crystal & space group & system & functional & result \\
\hline
t-Te & - & +1.5% (0001) biaxial strain, out-of-plane dimension fixed & PBE+D3(BJ) & avg. NN distance r$_{NN}$ 2.910 angstrom; minimum first-shell distance around Te 2.910 angstrom; longest Te–neighbour distance in the first coordination sphere 2.910 angstrom \\
Al$_{7}$Cu$_{4}$Ni$_{2}$Co$_{2}$ & P3m1 & -3.6% (0001) biaxial strain, out-of-plane dimension fixed & DFT (PBE) & avg. NN distance r$_{NN}$ 2.394 angstrom; minimum first-shell distance around Al 2.380 angstrom; longest Al–neighbour distance in the first coordination sphere 2.905 angstrom \\
Ge$_{2}$SiN$_{4}$ & Imma & [001]–[100] shear strain: +3.6% & DFT (PBEsol) & avg. NN distance r$_{NN}$ 1.897 angstrom; minimum first-shell distance around Ge 1.860 angstrom; longest Ge–neighbour distance in the first coordination sphere 1.992 angstrom \\
Pb$_{2}$Cs$_{2}$Cl$_{5}$Br & Cmmm & [010]–[100] shear strain: +4.5% & DFT (PBEsol) & avg. NN distance r$_{NN}$ 2.977 angstrom; minimum first-shell distance around Cl 2.806 angstrom; longest Cl–neighbour distance in the first coordination sphere 2.836 angstrom \\
AlTlPAs & Cc & keeping the InAlPAs lattice & DFT (PBEsol) & avg. NN distance r$_{NN}$ 2.427 angstrom; average nearest-neighbor distance at the 4-coordinate Tl site 2.615 angstrom \\
Pd$_{3}$Li & Pm$\bar{3}$m & keeping the LiAu$_{3}$ lattice & DFT (PBEsol) & avg. NN distance r$_{NN}$ 2.816 angstrom; average nearest-neighbor distance at the 12-coordinate Pd site 2.816 angstrom \\
cubic LaAlO3 & Pm-3m & +3% uniaxial strain along [001], other dimensions held & DFT (PBE) & avg. NN distance r$_{NN}$ 2.075 angstrom; minimum first-shell distance around Al 1.905 angstrom; longest Al–neighbour distance in the first coordination sphere 1.962 angstrom \\
ordered Cd$_{0.5}$Zn$_{0.5}$O & R3m & [11$\bar{2}$0]–[0001] shear strain: +3.38% & DFT (PBEsol) & avg. NN distance r$_{NN}$ 2.017 angstrom; minimum first-shell distance around Zn 1.938 angstrom; longest Zn–neighbour distance in the first coordination sphere 2.034 angstrom \\
CaSi$_{2}$ & P4$_{3}$32 & keeping the SrSi$_{2}$ lattice & DFT (PBE) & avg. NN distance r$_{NN}$ 2.687 angstrom; average nearest-neighbor distance at the 8-coordinate Ca site 3.280 angstrom \\
AgFeO2 & Cmcm & +3% uniaxial strain along [100], other dimensions held & DFT (PBE) & avg. NN distance r$_{NN}$ 2.068 angstrom; minimum first-shell distance around O 2.054 angstrom; longest O–neighbour distance in the first coordination sphere 2.111 angstrom \\
WNCl & - & sheet & DFT (PBE) & avg. NN distance r$_{NN}$ 2.202 angstrom; separation of the outermost nuclei along the surface normal 2.720 angstrom; length of lattice vector a 3.141 angstrom; average nearest-neighbor distance at the 3-coordinate Cl site 2.629 angstrom \\
Al$_{3}$YLa$_{2}$O$_{9}$ & Cmmm & +3% (001) biaxial strain, out-of-plane dimension fixed & DFT (PBE) & avg. NN distance r$_{NN}$ 2.076 angstrom; minimum first-shell distance around Al 1.889 angstrom; longest Al–neighbour distance in the first coordination sphere 1.967 angstrom \\
TaNbCN & P4/mmm & +4.5% uniaxial strain along [001], other dimensions held & DFT (r2SCAN) & avg. NN distance r$_{NN}$ 2.218 angstrom; minimum first-shell distance around Nb 2.218 angstrom; longest Nb–neighbour distance in the first coordination sphere 2.324 angstrom \\
Y$_{2}$O$_{2}$Se & P$\bar{3}$m1 & keeping the La$_{2}$O$_{2}$Se lattice & DFT (PBEsol) & avg. NN distance r$_{NN}$ 2.440 angstrom; average nearest-neighbor distance at the 4-coordinate Y site 2.369 angstrom \\
Sn3GeSi2N8 & Pm & +2% biaxial strain in the (001) plane, other dimensions held & DFT (PBE) & avg. NN distance r$_{NN}$ 1.870 angstrom; minimum first-shell distance around Si 1.757 angstrom; longest Si–neighbour distance in the first coordination sphere 1.878 angstrom \\
LiRhPtBi & F-43m & on the lattice of LiRhCuBi & DFT (PBEsol) & avg. NN distance r$_{NN}$ 2.738 angstrom; average nearest-neighbor distance at the 8-coordinate Pt site 2.738 angstrom \\
ordered AlAs$_{0.5}$Sb$_{0.5}$ & P3m1 & -3% (0001) biaxial strain, out-of-plane dimension fixed & DFT (r2SCAN) & avg. NN distance r$_{NN}$ 2.488 angstrom; minimum first-shell distance around Sb 2.562 angstrom; longest Sb–neighbour distance in the first coordination sphere 2.636 angstrom \\
ZrHfSiGe & Pm & on the lattice of ZrTiSiGe & DFT (PBEsol) & avg. NN distance r$_{NN}$ 2.566 angstrom; average nearest-neighbor distance at the 7-coordinate Hf site 2.717 angstrom \\
Ge$_{2}$SbAsTe$_{5}$ & P3m1 & +1.6% (0001) biaxial strain, out-of-plane dimension fixed & rev-vdW-DF2 & avg. NN distance r$_{NN}$ 2.982 angstrom; minimum first-shell distance around Sb 3.023 angstrom; longest Sb–neighbour distance in the first coordination sphere 3.201 angstrom \\
cubic TiSrO$_{3}$ & Pm$\bar{3}$m & +1.5% (001) biaxial strain, out-of-plane dimension fixed & DFT (PBEsol) & avg. NN distance r$_{NN}$ 2.125 angstrom; minimum first-shell distance around Ti 1.948 angstrom; longest Ti–neighbour distance in the first coordination sphere 1.977 angstrom \\
NbS$_{2}$ & - & free-standing 2D crystal, -3% in-plane uniaxial strain perpendicular to the shortest lattice vector & DFT (PBE) & avg. NN distance r$_{NN}$ 2.461 angstrom; separation of the outermost nuclei along the surface normal 3.139 angstrom; minimum first-shell distance around S 2.461 angstrom; longest S–neighbour distance in the first coordination sphere 2.483 angstrom; in-plane lateral strain 1.367 % \\
Ga$_{2}$Se$_{2}$Te & - & free-standing 2D crystal, keeping the Sb$_{2}$Se$_{2}$Te lattice & DFT-LDA & avg. NN distance r$_{NN}$ 2.681 angstrom; separation of the outermost nuclei along the surface normal 5.769 angstrom; average nearest-neighbor distance at the 6-coordinate Ga site 2.754 angstrom \\
ZnGeBr$_{6}$ & - & free-standing 2D crystal, keeping the CdGeBr$_{6}$ lattice & DFT (r2SCAN) & avg. NN distance r$_{NN}$ 2.534 angstrom; separation of the outermost nuclei along the surface normal 2.883 angstrom; average nearest-neighbor distance at the 6-coordinate Zn site 2.655 angstrom \\
PtPb & P63/mmc & on the lattice of PtSn & DFT (r2SCAN) & avg. NN distance r$_{NN}$ 2.748 angstrom; average nearest-neighbor distance at the 6-coordinate Pb site 2.756 angstrom \\
Mg2CdZn2Te5 & Imm2 & +1.5% biaxial strain in the (010) plane, other dimensions held & DFT (r2SCAN) & avg. NN distance r$_{NN}$ 2.756 angstrom; minimum first-shell distance around Te 2.695 angstrom; longest Te–neighbour distance in the first coordination sphere 2.852 angstrom \\
Pt$_{2}$PdTiSi$_{3}$Ge & Pm & ε = -2.25% along [001], all other strain components zero & DFT (PBEsol) & avg. NN distance r$_{NN}$ 2.442 angstrom; minimum first-shell distance around Pd 2.411 angstrom; longest Pd–neighbour distance in the first coordination sphere 3.001 angstrom \\
Hg$_{2}$SnCdSe$_{4}$ & Pmmm & keeping the CdSnHg$_{2}$S$_{4}$ lattice & DFT (r2SCAN) & avg. NN distance r$_{NN}$ 2.767 angstrom; average nearest-neighbor distance at the 6-coordinate Se site 2.785 angstrom \\
PdPtCoFe & Pmmm & keeping the FeCoPtNi lattice & DFT (PBEsol) & avg. NN distance r$_{NN}$ 2.543 angstrom; average nearest-neighbor distance at the 12-coordinate Pd site 2.564 angstrom \\
Sr2TiNbSe6 & P-3m1 & on the lattice of Ba2TiNbSe6 & DFT (PBEsol) & avg. NN distance r$_{NN}$ 2.757 angstrom; average nearest-neighbor distance at the 12-coordinate Sr site 3.513 angstrom \\
Ga$_{4}$SnSe$_{7}$ & Pc & ε = +1% along [001], all other strain components zero & DFT (r2SCAN) & avg. NN distance r$_{NN}$ 2.431 angstrom; minimum first-shell distance around Sn 2.776 angstrom; longest Sn–neighbour distance in the first coordination sphere 3.104 angstrom \\
MgGePb$_{2}$N$_{4}$ & I$\bar{4}$ & keeping the MgGeSn$_{2}$N$_{4}$ lattice & DFT-LDA & avg. NN distance r$_{NN}$ 1.976 angstrom; average nearest-neighbor distance at the 4-coordinate Pb site 2.277 angstrom \\
W$_{2}$SeO$_{9}$ & Cmmm & keeping the W$_{2}$MoO$_{9}$ lattice & DFT (PBE) & avg. NN distance r$_{NN}$ 1.912 angstrom; average nearest-neighbor distance at the 6-coordinate Se site 1.908 angstrom \\